Calculated properties

r2SCAN+U gives tetragonal WAlOF5 (I4/m, no. 87) (remark: with spin-orbit coupling) a decomposition energy ΔEd (compound minus competing phases) of 43 meV atom⁻¹.